Computed values

1. PdRuSb2Ti2 (space group I-42d): r2SCAN meta-GGA mean Bader charge on titanium atoms 1.44 e, mean Bader charge on ruthenium atoms -1.25 e, mean Bader charge on palladium atoms -1.21 e, mean Bader charge on antimony atoms -0.21 e
2. La2Mg5Y (space group I4/mmm): r2SCAN meta-GGA mean Bader charge on lanthanum atoms 0.63 e, mean Bader charge on yttrium atoms 0.84 e, mean Bader charge on magnesium atoms -0.42 e
3. Ag2Cs3F9Rb (space group P-3m1): r2SCAN meta-GGA mean Bader charge on cesium atoms 0.92 e, mean Bader charge on rubidium atoms 0.90 e, mean Bader charge on silver atoms 1.39 e, mean Bader charge on fluorine atoms -0.72 e
4. Rb3HPo (space group Pm-3m): r2SCAN+rVV10 mean Bader charge on rubidium atoms 0.75 e, mean Bader charge on hydrogen atoms -0.76 e, mean Bader charge on polonium atoms -1.49 e
5. F5K2Rb2 (space group Cmce): r2SCAN meta-GGA mean Bader charge on rubidium atoms 0.90 e, mean Bader charge on potassium atoms 0.88 e, mean Bader charge on fluorine atoms -0.71 e
6. GeMgPt6 (space group P4/mmm): r2SCAN meta-GGA mean Bader charge on magnesium atoms 1.66 e, mean Bader charge on platinum atoms -0.41 e, mean Bader charge on germanium atoms 0.80 e
7. Pd3PtTi2 (space group Cmmm): r2SCAN meta-GGA mean Bader charge on titanium atoms 1.46 e, mean Bader charge on palladium atoms -0.67 e, mean Bader charge on platinum atoms -0.89 e
8. AcCrMoO6 (space group P312): r2SCAN+U mean Bader charge on chromium atoms 1.89 e, mean Bader charge on actinium atoms 2.43 e, mean Bader charge on molybdenum atoms 2.92 e, mean Bader charge on oxygen atoms -1.21 e
9. L10 IrMn (space group P4/mmm): r2SCAN meta-GGA mean Bader charge on manganese atoms 0.85 e, mean Bader charge on iridium atoms -0.85 e
10. Ta5W4Rh (space group P4/mmm): r2SCAN meta-GGA mean Bader charge on tantalum atoms 0.82 e, mean Bader charge on tungsten atoms -0.71 e, mean Bader charge on rhodium atoms -1.27 e
11. TbAuGe (space group P63mc): r2SCAN meta-GGA mean Bader charge on terbium atoms 1.67 e, mean Bader charge on gold atoms -1.17 e, mean Bader charge on germanium atoms -0.50 e
12. B2C4Mn23 (space group Imm2): r2SCAN meta-GGA mean Bader charge on manganese atoms 0.36 e, mean Bader charge on boron atoms -1.13 e, mean Bader charge on carbon atoms -1.53 e
13. Sb16Se3 (space group R-3m): r2SCAN+rVV10 mean Bader charge on antimony atoms 0.13 e, mean Bader charge on selenium atoms -0.68 e
14. tetragonal yttrium pyrogermanate: r2SCAN meta-GGA mean Bader charge on yttrium atoms 2.30 e, mean Bader charge on germanium atoms 2.48 e, mean Bader charge on oxygen atoms -1.36 e
15. Cu2Fe3O24P6Sn (space group P1): r2SCAN+U mean Bader charge on copper atoms 1.38 e, mean Bader charge on iron atoms 2.06 e, mean Bader charge on tin atoms 2.75 e, mean Bader charge on phosphorus atoms 3.90 e, mean Bader charge on oxygen atoms -1.46 e
16. C10H10BiBr5N2 (space group P-1): r2SCAN+rVV10 mean Bader charge on nitrogen atoms -1.35 e, mean Bader charge on hydrogen atoms 0.22 e, mean Bader charge on bismuth atoms 1.52 e, mean Bader charge on carbon atoms 0.21 e, mean Bader charge on bromine atoms -0.62 e
17. copper(II) hexafluoroantimonate (CuSb2F12) (space group P-1): r2SCAN+U+rVV10 mean Bader charge on copper atoms 1.53 e, mean Bader charge on antimony atoms 3.40 e, mean Bader charge on fluorine atoms -0.69 e
18. Bi25MnO40 (space group C2): r2SCAN+U mean Bader charge on bismuth atoms 1.88 e, mean Bader charge on manganese atoms 1.95 e, mean Bader charge on oxygen atoms -1.22 e
19. Fr2SbI5 (space group I4mm): r2SCAN+rVV10 mean Bader charge on francium atoms 0.84 e, mean Bader charge on antimony atoms 1.01 e, mean Bader charge on iodine atoms -0.54 e
20. MnO6Sm2Ti (space group P21/c): r2SCAN+U mean Bader charge on samarium atoms 2.19 e, mean Bader charge on manganese atoms 1.53 e, mean Bader charge on titanium atoms 2.35 e, mean Bader charge on oxygen atoms -1.38 e
21. ordered Cs0.5Rb0.5GaI4 (space group R-3): r2SCAN+rVV10 mean Bader charge on cesium atoms 0.85 e, mean Bader charge on rubidium atoms 0.84 e, mean Bader charge on gallium atoms 1.06 e, mean Bader charge on iodine atoms -0.48 e
22. Bi2NiO6Zr (space group P21/c): r2SCAN+U mean Bader charge on bismuth atoms 1.93 e, mean Bader charge on nickel atoms 1.35 e, mean Bader charge on zirconium atoms 2.62 e, mean Bader charge on oxygen atoms -1.30 e
23. hafnium tin carbide (Hf2SnC) (space group R3m): r2SCAN meta-GGA mean Bader charge on hafnium atoms 1.60 e, mean Bader charge on tin atoms -0.94 e, mean Bader charge on carbon atoms -2.26 e
24. CsNaAg2Cl4 (space group I222): r2SCAN+rVV10 mean Bader charge on cesium atoms 0.85 e, mean Bader charge on sodium atoms 0.88 e, mean Bader charge on silver atoms 0.52 e, mean Bader charge on chlorine atoms -0.69 e
25. Sc2FeAl (space group P4/mmm): r2SCAN meta-GGA mean Bader charge on scandium atoms 1.35 e, mean Bader charge on iron atoms -1.51 e, mean Bader charge on aluminum atoms -1.20 e
26. Au2Ba3Ga4 (space group C2/m): r2SCAN meta-GGA mean Bader charge on barium atoms 1.26 e, mean Bader charge on gold atoms -1.12 e, mean Bader charge on gallium atoms -0.39 e
27. Ba2Pd3RhSn4 (space group P-4m2): r2SCAN meta-GGA mean Bader charge on barium atoms 1.29 e, mean Bader charge on rhodium atoms -0.78 e, mean Bader charge on palladium atoms -0.84 e, mean Bader charge on tin atoms 0.18 e
28. C5H10N2O2 (space group P21/c): r2SCAN+rVV10 mean Bader charge on carbon atoms 0.62 e, mean Bader charge on hydrogen atoms 0.22 e, mean Bader charge on oxygen atoms -1.27 e, mean Bader charge on nitrogen atoms -1.36 e
29. Rh2Ti (space group Cmmm): r2SCAN meta-GGA mean Bader charge on titanium atoms 1.50 e, mean Bader charge on rhodium atoms -0.75 e
30. Pb2Sn3SrTe6 (space group C2/m): r2SCAN+rVV10 mean Bader charge on strontium atoms 1.45 e, mean Bader charge on lead atoms 0.73 e, mean Bader charge on tin atoms 0.75 e, mean Bader charge on tellurium atoms -0.86 e
31. CrFe3Ni12 (space group P4/mmm): r2SCAN meta-GGA mean Bader charge on chromium atoms 0.82 e, mean Bader charge on iron atoms 0.52 e, mean Bader charge on nickel atoms -0.20 e
32. Sr2AgUS5 (space group Cmc21): r2SCAN+rVV10 mean Bader charge on silver atoms 0.35 e, mean Bader charge on strontium atoms 1.55 e, mean Bader charge on uranium atoms 2.13 e, mean Bader charge on sulfur atoms -1.12 e